Simulation summary

O vacancy with added H near the interface of orthorhombic Hf0.5Zr0.5O2(100) on amorphous SiO2, offset 0.3 Å from interface no. 1 toward the interior of the orthorhombic Hf0.5Zr0.5O2 by TASK (remark: one site in one model; includes a wider rearrangement of the stack; the same calculation in HSE06 missed its lab check) -> ε(+1/-1) above the valence band of orthorhombic-phase Hf0.5Zr0.5O2 3.86 eV